Computed values

- monoclinic ZrO₂, pair made of oxygen-site chlorine and zirconium-site magnesium (ClO–MgZr), charge -2, spin 1/2, on the O site with 3 Zr at a mean 2.09 Å, about C1 symmetry, nucleus: Cl with 1 Mg at 2.35 Å and 2 Zr at 2.48 to 2.53 Å, part of the defect, 2.48 Å from the atom with the most spin: PBEsol on HSE06 geometries ³⁵Cl quadrupole coupling constant 9.82 MHz, N↑ − N↓ in the atom's Voronoi cell 0.010 electrons
- beta-Ga₂O₃, pair made of gallium-site calcium and oxygen-site chlorine (CaGa–ClO), charge +1, spin 1/2, on the O site with 3 Ga at a mean 1.91 Å and the Ga site with 6 O at a mean 2.00 Å, about C1 symmetry, nucleus: Cl with 2 Ga at 2.24 to 2.41 Å and 1 Ca at 2.55 Å, part of the defect, 3.39 Å from the atom with the most spin: HSE06 ³⁵Cl quadrupole coupling constant -20.3 MHz, EFG asymmetry (Vxx − Vyy)/Vzz 0.60, N↑ − N↓ in the atom's Voronoi cell 0.000 electrons